We ran r2SCAN on orthorhombic Mg2VN3 (Cmc21, No. 36) and found that its static k value is 11.9.
We ran r2SCAN on tetragonal Hf4GaGe (I422, No. 97) and found that its room-temperature resistivity is 31.3 micro-ohm cm.
We ran r2SCAN on zinc-blende beryllium selenide and found that its κL along the highest-κ direction at room temperature (r2SCAN, BTE) is 100.24 W/m-K.
When hexagonal Zr3GaC2 (P63/mmc, No. 194) is calculated with r2SCAN, the ΔEf is -0.92 eV atom⁻¹.
When cubic indium phosphide (F-43m, No. 216) (carriers: holes, per-atom: 0.05) is calculated with r2SCAN, the superconducting critical temperature Tc at a hole concentration of 0.05 per atom in r2SCAN is 0.0 K, the r2SCAN-based critical temperature for superconductivity in anisotropic theory under p-type doping of 0.05 holes per atom is 0.0 K, the e-ph coupling parameter for 0.05 doped holes per atom using the r²SCAN functional is 0.171 and the logarithmic average frequency of the Eliashberg function α²F(ω) from r2SCAN with 0.05 doped holes per atom is 15.3 meV.
We ran r²SCAN+rVV10 on the (001) surface of Sr5Si7 (P21/m) and found that its vacuum work function is 1.84 eV.
When orthorhombic Hg2ZnTe2S (Cmc21, No. 36) is calculated with HSE06, the calculated minimum vertical gap between the valence and conduction bands is 0.79 eV.
When hexagonal Sr2Mn2Sb2O (P63/mmc, No. 194) is calculated with r²SCAN+rVV10, the max. atomic moment is 3.59 μB, the magnetization is 0.00 T and the magnetic energy difference ΔE = E_other − EFM (lowest-energy other order) is -158 meV per magnetic atom.